Simulation summary

## Cu$_2$AsCl (#99)
rev-vdW-DF2 results
formation energy from the elements: -0.10 eV per atom